Computed values

Au₄Cu₃ [#71]; optB88-vdW; electronic DOS in a window of about ±0.2 eV centered on the Fermi energy: 0.258 states/eV per atom
Fe₅Al₃ [#229], under biaxial strain of +2% in the (001) plane, other dimensions fixed; PBEsol+SOC; net magnetic moment μ: 0.58 μB per atom
Pd₅Al [#59]; PBEsol; enthalpy of formation: -0.44 eV/atom
Cs₃H₂F [#63]; SevenNet-0 (machine-learned potential); transverse acoustic velocity v_T in polycrystalline form: 1.492 km/s; Θ_D (elastic): 153.7 K
CoRu₂Sb [#225]; r2SCAN-L; net magnetic moment μ: 0.55 μB per atom
TiCu₂Ga₅ [#139]; PBEsol; electronic DOS in a window of about ±0.2 eV centered on the Fermi energy: 0.292 states/eV per atom
IrN₂ [#14], [010] axis strained uniaxially by -1%; r²SCAN; electron effective mass m*: 1.48 m_e
BeCd₂Se₂Te [#156]; MACE-MPA-0 (machine-learned potential); cell volume per atom: 27.4 A^3/atom
TaGe2 [P4/nmm]; HSE06; transverse acoustic velocity v_T in polycrystalline form: 3.250 km/s; Θ_D (elastic): 417.6 K
TiPt2Al [Fm-3m]; PET-OMat-S (machine-learned potential); cell volume per atom: 15.4 A^3/atom
MgHf₄TiNi₆ [#44]; r²SCAN; longest Ni bond length in the first coordination shell: 3.212 Å
C10H8N2S2 [P21/c], at 6 GPa; DSH; calculated energy gap: 3.88 eV
Pb₂CdSnS₄ [#160]; r²SCAN; cell volume per atom: 24.5 A^3/atom
TiNBr [#166], -0.75% biaxial strain parallel to (0001); GW (G0W0@HSE06); calculated smallest direct gap: 2.478 eV
Li₂MgHgN₂ [#160]; HSE06; electron effective mass m*: 0.10 m_e
Ba2Fe2O7 [Fd-3m]; r²SCAN; ρ_calc: 5.699 g cm⁻³; average nearest-neighbour interatomic distance: 2.042 Å; unit cell dimension a: 10.51 Å; mean distance between the iron site and the 6 closest atoms: 1.954 Å